r²SCAN ΔSCF on r²SCAN+rVV10 geometries gives a C atom (bonded to 2 H and 2 C; the higher in binding energy of 2 such) of intact adsorbed BuSH on dehydrated amorphous SiO$_{2}$ surface exposing strained silicon atoms and bearing 1.4 free OH groups per square nanometer (coverage 0.69 per nm²) (remark: its lab check passed, but had no case like this; one small patch, and a learned potential made the glass; the surface is metastable, as it has a lower form) a C 1s core-electron binding energy (CEBE) from the adsorbate-free substrate's vacuum level on a scale anchored to one measured line of 291.21 eV.